Computed values

Within ωB97X-D3(BJ), the gas-phase reaction Hf(CH3)2Cp2 + SiH3NHSiH3 → Hf(N(SiH3)2)(CH3)Cp2 + CH4 (second reactant: a molecular model of an imide bridge; surface modeled: silicon nitride) is found to have a Hf-N bond length in the first product (bond formed by the reaction) of 2.09 Å, a Mayer bond order of the new Hf-N bond in the first product of 0.84, a Hirshfeld charge of Hf in the first product of 0.58 e, a distance between the newly bonded H and C atoms in the second product of 1.10 Å and a MBO(H–C) for the new bond in the second product of 1.00.